crystal  space group  functional  remark  mixing enthalpy with respect to Cmcm CuBiSF$_2$ and Cmcm CuSbSF$_2$ [meV/atom]
Cu$_2$BiSbS$_2$F$_4$  Amm2  WC  doubtful: it includes the strain energy of another functional's geometry  0.436